Relaxed structures from a DFT study of the reaction Rh(hfac)(CO)2* → Rh(CF3C(O)CC(CF3)O)(CO)2* + H* on Rh(111) precovered with 23.5 B per nm²

They can include metastable forms and reference structures, such as a clean host or a free molecule. Learned potentials proposed many of the starting structures, and made any amorphous part.

A slab (B37Rh100), relaxed in rev-vdW-DF2 with the first 50 atoms held:
137
Lattice="13.4753 0 0 -6.7377 11.67 0 0 0 27.5" pbc="T T F"
Rh 0 1.556 6
Rh 2.695 1.556 6
Rh 5.39 1.556 6
Rh 8.085 1.556 6
Rh 10.78 1.556 6
Rh -1.347 3.89 6
Rh 1.348 3.89 6
Rh 4.043 3.89 6
Rh 6.738 3.89 6
Rh 9.433 3.89 6
Rh -2.695 6.224 6
Rh 0 6.224 6
Rh 2.695 6.224 6
Rh 5.39 6.224 6
Rh 8.085 6.224 6
Rh -4.043 8.558 6
Rh -1.347 8.558 6
Rh 1.348 8.558 6
Rh 4.043 8.558 6
Rh 6.738 8.558 6
Rh -5.39 10.892 6
Rh -2.695 10.892 6
Rh 0 10.892 6
Rh 2.695 10.892 6
Rh 5.39 10.892 6
Rh 1.348 0.778 8.2
Rh 4.043 0.778 8.2
Rh 6.738 0.778 8.2
Rh 9.433 0.778 8.2
Rh 12.128 0.778 8.2
Rh 0 3.112 8.2
Rh 2.695 3.112 8.2
Rh 5.39 3.112 8.2
Rh 8.085 3.112 8.2
Rh 10.78 3.112 8.2
Rh -1.347 5.446 8.2
Rh 1.348 5.446 8.2
Rh 4.043 5.446 8.2
Rh 6.738 5.446 8.2
Rh 9.433 5.446 8.2
Rh -2.695 7.78 8.2
Rh 0 7.78 8.2
Rh 2.695 7.78 8.2
Rh 5.39 7.78 8.2
Rh 8.085 7.78 8.2
Rh -4.043 10.114 8.2
Rh -1.347 10.114 8.2
Rh 1.348 10.114 8.2
Rh 4.043 10.114 8.2
Rh 6.738 10.114 8.2
Rh 9.438 2.35 10.349
Rh 0.002 9.347 10.347
Rh 8.085 9.324 10.336
Rh 1.356 11.643 10.324
Rh 6.723 11.647 10.338
Rh 2.684 0.007 10.435
Rh 5.365 0.014 10.366
Rh 10.782 0.011 10.377
Rh -1.345 2.339 10.359
Rh 1.345 2.341 10.383
Rh 4.033 2.347 10.375
Rh 6.743 2.354 10.354
Rh 0.002 4.676 10.376
Rh 2.693 4.668 10.371
Rh 5.391 4.668 10.405
Rh 8.087 4.654 10.413
Rh 10.77 4.671 10.377
Rh -4.025 7 10.353
Rh -1.355 7.013 10.363
Rh 1.346 7.009 10.366
Rh 4.058 6.989 10.382
Rh 6.746 6.986 10.361
Rh -2.674 9.347 10.393
Rh 2.697 9.334 10.357
Rh 5.383 9.331 10.351
Rh -0.008 1.467 12.53
Rh 8.079 1.562 12.47
Rh -4.013 8.484 12.546
Rh 5.357 1.579 12.557
Rh 10.778 1.551 12.618
Rh 4.037 3.905 12.585
Rh 0.04 6.216 12.551
Rh 8.144 6.242 12.56
Rh 2.717 6.267 12.607
Rh 3.982 8.523 12.594
Rh 6.686 8.528 12.627
Rh 1.37 8.585 12.635
Rh -5.475 10.795 12.578
Rh -0.058 11.008 12.557
Rh -1.334 3.88 12.667
Rh -2.684 6.236 12.723
Rh 5.374 10.845 12.712
Rh 9.427 3.845 12.769
Rh 5.365 6.211 12.78
Rh -1.316 8.595 12.763
Rh 2.678 10.94 12.751
Rh 1.335 3.854 12.869
Rh -2.807 10.799 12.908
Rh 2.652 1.495 12.984
Rh 6.814 3.865 13.116
B -0.209 2.938 13.996
B 0.008 9.65 14.033
B 10.719 4.546 14.064
B 8.164 8.856 14.144
B 4.245 0.626 14.152
B 8.262 2.709 14.156
B 2.749 4.858 14.181
B 1.318 5.714 14.198
B 7.08 5.651 14.154
B 11.801 0.684 14.321
B 6.874 0.764 14.276
B -1.391 5.402 14.341
B 2.956 9.462 14.305
B 1.153 10.995 14.343
B 1.28 0.476 14.408
B 10.063 0.659 14.427
B 4.083 2.313 14.437
B 7.299 7.385 14.379
B 5.493 7.94 14.45
B 0.216 7.988 14.449
B 4.737 9.341 14.392
B 4.132 10.846 14.443
B -1.441 7.171 14.477
B -2.647 8.232 14.456
B -4.672 10.713 14.517
B -3.684 9.428 14.558
B 8.502 1.096 14.712
B -0.217 1.366 14.743
B 2.536 3.13 14.72
B 5.54 3.193 14.682
B 5.512 4.911 14.712
B 1.191 2.223 14.763
B 4.006 3.985 14.83
B -0.051 6.343 14.838
B 1.394 9.257 14.831
B 5.512 1.512 14.856
B 5.931 6.493 15.016
